Computed values

BiRuF7 (space group P21/c)
functional: r2SCAN+rVV10
theoretical direct band gap: 0.93 eV

AlMo3N5 (space group Pmn21)
functional: r2SCAN
mean atomic volume: 10.2 Å^3/atom